{"compound": "RhSi(010) (MnP structure type) covered by a thin melt-quenched SiO2 overlayer", "system": "38 atoms/nm² layer, averaged over 2 samples, 142 Å² surface cell", "method": "r2SCAN meta-GGA", "remark": "not checked against measurements; a learned potential made the layer", "k∥-conserving fraction of electron reflection": 0.58, "fraction of electrons reflected into a different band": 0.59}
{"compound": "hcp Ru(11-20) roughened by a two-layer-high mound of about one monolayer of its own atoms", "system": "80 Å² surface cell", "method": "r2SCAN meta-GGA", "remark": "not checked against measurements", "k∥-conserving fraction of electron reflection": 0.36, "fraction of electrons reflected into a different band": 0.57}
{"compound": "(001)-oriented θ-CuAl2 surface ending in a layer of Al and bearing a single O adatom in each cell", "system": "144 Å² surface supercell", "method": "r2SCAN meta-GGA", "remark": "not checked against measurements", "k∥-conserving fraction of electron reflection": 0.87, "fraction of electrons reflected into a different band": 0.20}
{"compound": "CsCl-type NiAl(110) with 7.5 H atoms per nm², deposited at random and annealed", "system": "mean of 2 samples, 93 Å² surface cell", "method": "r2SCAN meta-GGA", "remark": "not checked against measurements; the samples are probably one ordered structure", "k∥-conserving fraction of electron reflection": 0.86, "fraction of electrons reflected into a different band": 0.11}
{"compound": "NiSi(010) (MnP structure type) with a single C atom adsorbed per surface supercell", "system": "114 Å² surface supercell", "method": "r2SCAN meta-GGA", "remark": "not checked against measurements", "k∥-conserving fraction of electron reflection": 0.53, "fraction of electrons reflected into a different band": 0.48}
{"compound": "Pmmn Cu3Al(100) with 16.3 O atoms per nm², deposited at random and annealed", "system": "mean of 2 samples, 92 Å² surface cell, with the a axis shorter than b", "method": "r2SCAN meta-GGA", "remark": "not checked against measurements", "k∥-conserving fraction of electron reflection": 0.34, "fraction of electrons reflected into a different band": 0.63}
{"compound": "fcc Rh(100) with a single Si adatom per supercell", "system": "116 Å² surface supercell", "method": "r2SCAN meta-GGA", "remark": "not checked against measurements", "k∥-conserving fraction of electron reflection": 0.73, "fraction of electrons reflected into a different band": 0.31}
{"compound": "bcc Mo(211) with one adsorbed Mo atom per cell", "system": "146 Å² surface cell", "method": "r2SCAN meta-GGA", "remark": "not checked against measurements", "k∥-conserving fraction of electron reflection": 0.63, "fraction of electrons reflected into a different band": 0.32}
{"compound": "O-covered RuSi(110) (CsCl structure type), 8.3 O atoms nm⁻², random deposition followed by annealing", "system": "mean over 2 configurations, 96 Å² surface unit cell", "method": "r2SCAN meta-GGA", "remark": "not checked against measurements; a wider cell would probably scatter more", "k∥-conserving fraction of electron reflection": 0.88, "fraction of electrons reflected into a different band": 0.21}
{"compound": "RhAl(110) (CsCl structure type) with a single O atom adsorbed per surface supercell", "system": "100 Å² surface supercell", "method": "r2SCAN meta-GGA", "remark": "not checked against measurements; a wider cell would probably scatter more", "k∥-conserving fraction of electron reflection": 0.73, "fraction of electrons reflected into a different band": 0.19}
{"compound": "Si-terminated C54 TiSi2(010) with one adsorbed O atom per cell", "system": "cut with its top layer 0.72 Å above the next (Ti) layer, 163 Å² surface cell, with a the shortest axis and c the longest", "method": "r2SCAN meta-GGA", "remark": "not checked against measurements; the bare face reconstructs in this cell", "k∥-conserving fraction of electron reflection": 0.58, "fraction of electrons reflected into a different band": 0.41}
{"compound": "bcc W(100) roughened by a two-layer-high mound of about one monolayer of its own atoms", "system": "161 Å² surface supercell", "method": "r2SCAN meta-GGA", "remark": "not checked against measurements; the bare face reconstructs in this cell", "k∥-conserving fraction of electron reflection": 0.39, "fraction of electrons reflected into a different band": 0.42}
{"compound": "Si-terminated fluorite CoSi2(111) with one adsorbed Al atom per cell", "system": "cut with its top layer 0.77 Å above the next (Co) layer, 147 Å² surface cell", "method": "r2SCAN meta-GGA", "remark": "not checked against measurements", "k∥-conserving fraction of electron reflection": 0.85, "fraction of electrons reflected into a different band": 0.50}
{"compound": "thin IrO2 layer, melted and quenched, on top of an fcc-Ir(110) surface", "system": "43 atoms/nm² layer, averaged over 2 samples, 125 Å² surface cell", "method": "r2SCAN meta-GGA", "remark": "not checked against measurements; a learned potential made the layer", "k∥-conserving fraction of electron reflection": 0.34, "fraction of electrons reflected into a different band": 0.46}
{"compound": "fcc Cu(111) with one adsorbed Cu atom per cell", "system": "89 Å² surface cell", "method": "r2SCAN meta-GGA", "remark": "not checked against measurements", "k∥-conserving fraction of electron reflection": 0.85, "fraction of electrons reflected into a different band": 0.00}
{"compound": "Al-terminated L12 Al3Sc(100) under a thin melt-quenched Al2O3 layer", "system": "layer of 49 atoms per nm², mean of 2 samples, 134 Å² surface cell", "method": "r2SCAN meta-GGA", "remark": "not checked against measurements; a learned potential made the layer", "k∥-conserving fraction of electron reflection": 0.27, "fraction of electrons reflected into a different band": 0.35}
{"compound": "fcc Al(100) with a single N adatom per supercell", "system": "128 Å² surface supercell", "method": "r2SCAN meta-GGA", "remark": "not checked against measurements", "k∥-conserving fraction of electron reflection": 0.51, "fraction of electrons reflected into a different band": 0.06}
{"compound": "hexagonal close-packed ruthenium (10-10) with a thin melt-quenched SiO2 cap layer", "system": "92 Å² surface cell, slab cut so its surface layer lies 0.78 Å above the subsurface layer, covered by 39 atoms per nm², mean of 2 samples", "method": "r2SCAN meta-GGA", "remark": "not checked against measurements; a learned potential made the layer", "k∥-conserving fraction of electron reflection": 0.48, "fraction of electrons reflected into a different band": 0.63}
{"compound": "atomically smooth, adsorbate-free Al-terminated RuAl(100) with the CsCl structure", "system": "142 Å² surface supercell", "method": "r2SCAN meta-GGA", "remark": "not checked against measurements", "k∥-conserving fraction of electron reflection": 1, "fraction of electrons reflected into a different band": 0.02}
{"compound": "fcc Ir(111) with one adsorbed O atom per cell", "system": "102 Å² surface cell", "method": "r2SCAN meta-GGA", "remark": "not checked against measurements", "k∥-conserving fraction of electron reflection": 0.70, "fraction of electrons reflected into a different band": 0.46}
{"compound": "thin melt-and-quench WO3 overlayer on the (110) surface of bcc W", "system": "42 atoms/nm² layer, averaged over 2 samples, 114 Å² surface cell", "method": "r2SCAN meta-GGA", "remark": "not checked against measurements; a learned potential made the layer", "k∥-conserving fraction of electron reflection": 0.35, "fraction of electrons reflected into a different band": 0.36}
{"compound": "single Ta adsorbate per surface cell on the Si-terminated (111) surface of fluorite NiSi2", "system": "surface termination: first layer 0.78 Å above second layer ((Ni)), surface unit cell area 151 Å²", "method": "r2SCAN meta-GGA", "remark": "not checked against measurements", "k∥-conserving fraction of electron reflection": 0.77, "fraction of electrons reflected into a different band": 0.31}
{"compound": "thin Ta layer, melted and quenched, on top of an fcc-Ir(111) surface", "system": "26 atoms/nm² layer, averaged over 2 samples, 102 Å² surface cell", "method": "r2SCAN meta-GGA", "remark": "not checked against measurements; a learned potential made the layer; so thin a layer can crystallize, which makes the result depend on the cell", "k∥-conserving fraction of electron reflection": 0.42, "fraction of electrons reflected into a different band": 0.50}
{"compound": "Pd/Si-terminated Fe2P-type Pd2Si(0001) with one adsorbed C atom per cell", "system": "cut with its top layer 1.75 Å above the next (Pd/Si) layer, termination variant 1, 145 Å² surface cell", "method": "r2SCAN meta-GGA", "remark": "not checked against measurements", "k∥-conserving fraction of electron reflection": 0.56, "fraction of electrons reflected into a different band": 0.36}